DFT results

Compound, Symmetry, Method, Remark, "E_mix (ref. CaTiO3 and SrTiO3, both I4/mcm) [meV atom⁻¹]"
Ca1 O6 Sr1 Ti2, I-42m, rigid-ion Morse (force field), doubtful: the cell and its end members may not have kept one structure, 12.34